Computed values

Task: estimate the PBEsol ΔSCF on r2SCAN+rVV10 geometries result for a surface Zr atom (bonded to 6 O, and to O of the adsorbate; 1.6 Å below the adsorbate-free surface's top heavy atom) beside intact adsorbed CO2 on hydroxylated m-ZrO<sub>2</sub>(-111) slab with 4.5 bridge-bonded OH per nm² of surface (areal coverage of 0.75 per square nanometer) (remark: its lab check passed, but had no case like this; its calibration, in a metal, may not carry over; a bond of the surface opens; less sure for a transition metal in a compound).
Answer: Zr 3d5/2 BE (vs. E<sub>vac</sub> of the adsorbate-free surface, one-point calibration to experiment) 185.86 eV